rev-vdW-DF2 gives CHC(CF2)O* → CHC(CF)O* + F* on Cu(111) (remark: not checked against measurements) a reaction energy (each species adsorbed separately) of -0.01 eV.